Calculated properties

Within optB88-vdW//rev-vdW-DF2, MoOCl2 adsorbed on Si-terminated Mo3Si(110) (remark: the same calculation in rev-vdW-DF2 missed its lab check on binding energies; some starts fell apart, so it may be short-lived) is found to have a harmonic Gibbs free energy of adsorption at 10 Pa and 200 °C of -2.29 eV, a harmonic Gibbs free energy of adsorption at 10 Pa and 300 °C of -1.99 eV and a harmonic Gibbs free energy of adsorption at 10 Pa and 400 °C of -1.69 eV.
Within RPBE, a substitutional Re atom (Re_Ir) in fcc iridium (remark: the same calculation in PBEsol missed its lab check) is found to have an Ω_rel of 0.2 Å3, a dE_f/dε for biaxial strain in the (111) plane, tension positive of -7 meV/% and a dE_f/dε (uniaxial stress ∥ [100], tensile ε > 0) of -2 meV/%.